Q: What does HSE06 give for LiYC (P4/nmm)?
A: The computed band gap E$_{g}$ is 0.00 eV.

Q: What does PBEsol give for RbNbBr$_{2}$Cl$_{4}$ (P$\bar{1}$)?
A: The computed band gap E$_{g}$ is 1.81 eV.

Task: estimate the r2SCAN result for Th2PtC2 (I4/mmm).
Answer: computed band gap E$_{g}$ 0.00 eV

Q: What does r2SCAN give for cubic barium stannate (Pm$\bar{3}$m)?
A: The computed band gap E$_{g}$ is 1.56 eV.
In experiments on it, the band gap is 3.1 eV (perovskite).